The initial uptake of tricarbonyl(trimethylenemethane)ruthenium after the inhibitor (dimethylamino)trimethylsilane (100 Pa; a layer with a one-molecule gap in each cell wherever it stays) on bare Ru(0001) versus α-cristobalite SiO2(101) with 4.9 Si-H per nm² (p_precursor = 10 Pa) was studied in transition-state theory on r2SCAN+rVV10 (no better than guessing on published processes) (remark: this method missed its lab check on sticking probabilities; first steps on ideal surfaces, not a film's selectivity; this approach missed its lab check on selectivity; uptake on H-terminated cristobalite may be too high; uptake on Ru(0001) may be too high), where its log10 of the uptake rate on Ru(0001) over that on H-terminated cristobalite (150 °C) equals 21.7, its log10 of the uptake rate on Ru(0001) over that on H-terminated cristobalite (250 °C) equals 18.1 and its log10 of the uptake rate on Ru(0001) over that on H-terminated cristobalite (350 °C) equals 15.7.